Formula; Symmetry; Theory; Direct optical absorption onset E_onset at 1 μm⁻¹ [eV]; Calculated onset–gap separation (E_onset − E_gap) [eV]; Direct optical absorption onset E_onset at 10 μm⁻¹ [eV]; α at 589 nm (direct transitions only) [per μm]; Ideal solar cell efficiency for a 0.5 μm thick absorber with direct absorption only [%]
K3NpBr6; P21/c; r2SCAN+rVV10 shifted to the HSE06 gap; 4.95; 1.15; 5.02; 0.00; 0.0